Computed values

Within r2SCAN, Ni_i at the Si-terminated core of the 90° Shockley partial of a basal-plane dislocation in silicon carbide (SiC) (P6₃mc) (4H polytype, Burgers vector 1/3⟨1-100⟩, line along ⟨11-20⟩, glide plane (0001), core structure: glide set, with the double-period reconstruction, one defect per 12.3 Å of line) is found to have a dNN(Ni), bulk, q = 0 of 1.98 Å, a net charge on the nickel atom from Löwdin population analysis, for the bulk defect with total charge 0 of 0.68 e and a relaxation volume Ω_rel in the bulk for charge state 0 of 8.6 Å3. Within r2SCAN, substitutional Ni on the Si site at the 30° Shockley partial dislocation in silicon (Si) (Fd-3m) (Burgers vector 1/6⟨112⟩, line along ⟨110⟩, glide plane (111), core structure: glide set, with its core atoms paired along the line, one defect per 15.4 Å of line) is found to have a dNN(Ni), bulk, q = -1 of 2.25 Å, a net charge on the nickel atom from Löwdin population analysis, for the bulk defect with total charge -1 of 0.61 e and a Hirshfeld μ(Ni), bulk site, charge state -1 of 1.00 μ_B.